strained cells' stresses (r²SCAN+rVV10) predicts that RbNbSe3 (P212121) (temperature: 600, bands: hse06, carriers: electrons, doping: 19) has a longitudinal modulus C_L as entered in AMSET of 47 GPa.
strained cells' stresses (r²SCAN) predicts that CuAuWTe4 (I222) (temperature: 600, bands: hse06, carriers: holes, doping: 19) has a longitudinal modulus C_L as entered in AMSET of 37 GPa.
strained cells' stresses (r²SCAN) gives Sc2In8O11 (I4/m) (temperature: 900, bands: hse06, carriers: electrons, doping: 19) a longitudinal modulus C_L as entered in AMSET of 135 GPa.
strained cells' stresses (r²SCAN+rVV10) predicts that Cu2BeGeTe4 (I-4) has a longitudinal modulus C_L as entered in AMSET of 101 GPa.